Task: estimate the r²SCAN+rVV10 result for the band of the rock of GeH3 bonded to Ge (2 modes per cell) at the reacting site after the step Ge2H6(g) → GeH3* + GeH3* (at two bonded surface atoms (bare Si and bare Ge)) on H/Si(110) (H-capped everywhere but the reacting site) (simulation cell of 1.3 nm²) (remark: not checked against measurements; the product may have lower forms).
Answer: infrared intensity (per cell, field normal to the surface) 0.8 km/mol

Task: estimate the rev-vdW-DF2 result for the band of the antisymmetric Si-N stretch of NH bonded to two Si (mixed with the bend of CH bonded to two C and Ru; one mode per cell) at the reacting site after the step Ru(chd)(CO)3 → Ru(chd)(CO)2* + CO (chd = 1,3-cyclohexadiene) on β-Si3N4(0001) with 6.0 NH2 and 6.0 NH per nm² (1.5 nm² cell) (remark: not checked against measurements; the product may have lower forms).
Answer: infrared intensity (per cell, field normal to the surface) 2.3 km/mol

Task: estimate the r²SCAN+rVV10 result for the band of the skeletal bend at C bonded to O and Ru (mixed with the skeletal bend at Ru bonded to seven C and O; antisymmetric Ru-C stretch of C bonded to O and Ru; the 2nd highest in wavenumber of 3 such; one mode per cell) at the reacting site before the step O-Ru(C5H5)(CO)2* + H2O → O-Ru(OH)(CO)2* + CpH (earlier: RuCpEt(CO)2 binds at O-H and loses Et as C2H6) on SiO₂(101) (α-cristobalite, 4.9 single silanols/nm²) (simulation cell of 1.6 nm²) (remark: not checked against measurements).
Answer: infrared intensity (per cell, field normal to the surface) 0.0 km/mol

Task: estimate the r²SCAN+rVV10 result for the band of the twist of CH2 bonded to C and N (mixed with the rock of CH3 bonded to C; the lower in wavenumber of 2 such; one mode per cell) at the reacting site before the step O-H* + O-SiH2(NEt2)* → (O)2SiH2* + HNEt2 (earlier: SiH2(NEt2)2 binds at O-H and loses NEt2 as HNEt2) on amorphous InGaZnO₄ slab bearing 6.9 OH per square nanometer of surface (simulation cell of 1.2 nm²) (remark: not checked against measurements; one small patch, and a learned potential made the glass).
Answer: infrared intensity (per cell, field normal to the surface) 3.0 km/mol